Computed values

When the (001) surface of orthorhombic perovskite ScVO3 (7.5 Å slab) is calculated with r2SCAN+rVV10, the net magnetic moment μ is 0.4 μB per atom. When FePdNi in P-6m2 is calculated with LDA, the net magnetic moment μ is 1.3 μB per atom. We ran HSE on the (100) surface of Pd2Ni in I4/mmm (4.1 Å film) and found that its net magnetic moment μ is 0.6 μB per atom. We ran GGA-PBEsol on the (010) surface of ZrMnP in Pnma (3.6 Å slab) and found that its net magnetic moment μ is 0.7 μB per atom. When Ba3Zn2NiO6 in C2 is calculated with OFR2, the net magnetic moment μ is 0.2 μB per atom. When Cr2Rh3Zn in P4/mmm is calculated with vdW-DF-C09, the net magnetic moment μ is 0.9 μB per atom. When the (001) surface of CrIrCo2 in Cmcm (8.0 Å slab) is calculated with GGA-PBEsol (remark: doubtful), the net magnetic moment μ is 0.3 μB per atom. We ran HSE on the (100) surface of CoGe in Pnma (8.0 Å slab) (remark: doubtful: the cells may be in different spin or electronic states, so their differences needn't come from the stated change) and found that its net magnetic moment μ is 0.8 μB per atom. We ran TM on the (010) surface of ReFeP in Pnma (3.7 Å film) and found that its net magnetic moment μ is 0.8 μB per atom. We ran GGA-PBEsol on the (110) surface of Sc4CoCu3 in P4/mmm (8.9 Å slab) and found that its net magnetic moment μ is 0.0 μB per atom. We ran HSE on the (001) surface of Hf2CrN3 in I4/mmm (19.7 Å slab) and found that its net magnetic moment μ is 0.5 μB per atom. We ran HISS on the (110) surface of RuRh2Co in P4/mmm (3.7 Å slab) (remark: doubtful: the run may have ended in a false, metastable or unconverged electronic or spin state) and found that its net magnetic moment μ is 1.4 μB per atom. We ran rVV10 on a nanosheet of CoSb2O3Br2 in P-1 (layer number N = 1) (remark: not the ground state) and found that its net magnetic moment μ is 0.4 μB per atom. We ran r2SCAN+rVV10 on the (100) surface of Cr2AlB2 MAB phase (4.4 Å slab) and found that its net magnetic moment μ is 0.7 μB per atom. When the (100) surface of VW in Cmmm (7.7 Å film) is calculated with WC, the net magnetic moment μ is 0.4 μB per atom. We ran GGA-PBEsol on the (101) surface of CrIr in P4/mmm (6.4 Å film) (remark: doubtful) and found that its net magnetic moment μ is 0.3 μB per atom. We ran r²SCAN on Hf4Mn2Fe3Co3 in P-1 and found that its net magnetic moment μ is 1.2 μB per atom. When a (111)-oriented film of K2VBr6 (about 12 Å thick, orientation given in the ordered crystal's axes, with rubidium in place of the outermost potassium) is calculated with HSE, the net magnetic moment μ is 0.1 μB per atom. We ran r²SCAN on the (110) surface of MnFe2Co in Pmm2 (5.7 Å slab) and found that its net magnetic moment μ is 2.9 μB per atom. When the (101) surface of Hf3FeRh2 in P4/mmm (11.9 Å slab) is calculated with GGA-PBEsol, the net magnetic moment μ is 0.0 μB per atom. When the (110) surface of Fe5Co3PdNi in P4mm (5.7 Å slab) is calculated with vdW-DF, the net magnetic moment μ is 2.0 μB per atom. We ran optPBE-vdW on NpPd3 in P63/mmc and found that its net magnetic moment μ is 0.8 μB per atom. We ran GGA-PBEsol on LiCrSe2 in P-3m1 and found that its net magnetic moment μ is 0.8 μB per atom. We ran BEEF-vdW on the (0001) surface of MnFe2Ni2 in R-3m (4.0 Å film) and found that its net magnetic moment μ is 2.3 μB per atom.